At the DFT-LDA level, Hf2MoPd (space group Fm-3m) shows a volume per atom of 17.0 Å³/atom.